Compound  Symmetry  Method  Fractional change in magnetic moment per fractional change in volume  Bulk modulus (K) [GPa]  lab value
Ca3La  P4/nmm  DFT (r2SCAN)  1.76  18.9  -
Sr2LaCu3O7  Pmmm  DFT (r2SCAN)  1.34  132  -
Ba4SrSn3O12  Im-3m  DFT (r2SCAN)  0.25  116  -
hexagonal close-packed europium  -  DFT (r2SCAN)  -0.02  13.7  Eu (Im-3m): bulk modulus = 8.3 GPa
NiPd2Pt2  I4/mmm  DFT (r2SCAN)  0.42  218  -
Ni4CuZn  Cmmm  DFT (r2SCAN)  2.18  185  -
Nb2MnIn  P4/mmm  DFT (r2SCAN)  0.61  134  -
Fe5Al  Cmmm  DFT (r2SCAN)  0.68  154  -
C15 titanium diberyllide  -  DFT (r2SCAN)  0.37  128  -
NbFe4Ru  F-43m  DFT (r2SCAN)  1.02  187  -
Co3Pd  I4/mmm  DFT (r2SCAN)  0.37  195  -
La4Y5  I4/mmm  DFT (r2SCAN)  1.77  30.5  -
GdPdZn  P-62m  DFT (r2SCAN)  0.03  92.7  -
Zr3Au2Zn4  C2/m  DFT (r2SCAN)  7.22  118  -
MnNiPd6  P4/mmm  DFT (r2SCAN)  0.24  172  -
HfMo2Mn9  Cm  DFT (r2SCAN)  2.04  87.0  -